Simulation summary

formula; symmetry; system; method; result
La8RuRh2Ir; P2/m; -; DFT (r2SCAN); "field gradient Vzz (Ir) 12.0 ×10²¹ V/m²; field gradient's asymmetry (Ir) 0.06; quadrupole coupling size (Ir) 237 MHz; highest NQR line (Ir) 119 MHz"
intermetallic Ti2RuIr; P4/mmm; 193Ir Mössbauer spectroscopy; DFT (r2SCAN); "quadrupole splitting (Ir) 1.38 mm/s; field gradient Vzz (Ir) 8.97 ×10²¹ V/m²; field gradient's asymmetry (Ir) 0.00"
yttrium platinum silicide (Y2Pt2Si); C2/c; -; DFT (r2SCAN); "field gradient Vzz (Pt) 30.3 ×10²¹ V/m²; field gradient's asymmetry (Pt) 0.35"
Ca3N2; C2/m; electrons; r2SCAN + spin-orbit coupling; Seebeck coefficient at 300 K (doping 1e+21 per cm³) -49 μV/K